With HSE12, we obtain for LaCaTeSe (P4/mmm) (3 + 3 superlattice) an average DOS within approximately ±0.4 eV of the Fermi level of 0.278 states/eV per atom.
With rMS-RPBEl, we obtain for CuRuMg2 (P4/mmm) (remark: doubtful: it includes the strain energy of another functional's geometry) an E_f of 0.03 eV atom⁻¹.
With DFT-r2SCAN, we obtain for K6OSeS (P-3m1) (2 + 2 superlattice) a cell volume per atom of 27.6 A^3/atom.
Calculations on ordered Zr0.5Ti0.5Co2 (F-43m) with DFT-r2SCAN yield an average DOS within approximately ±0.4 eV of the Fermi level of 1.273 states/eV per atom, a Voigt–Reuss–Hill shear modulus of 101.7 GPa, a Young's modulus (Voigt–Reuss–Hill average) of 263.4 GPa, an elastic stiffness c11 of 328.3 GPa, an elastic stiffness c12 of 157.7 GPa and an elastic stiffness c44 of 114.4 GPa.